First-principles data

AlB2-type ZrB2, -0.5% equibiaxial strain in (10-10) | r²SCAN | density of states within about 0.2 eV of the Fermi level 0.098 states/eV per atom | energy relative to the unstrained cell 0.988 meV/atom | mean in-plane stress, positive in tension -3.103 GPa
Pd3MoSe5 [#146] | PBEsol | lowest optical phonon at the zone centre (negative if imaginary) 56.25 cm⁻¹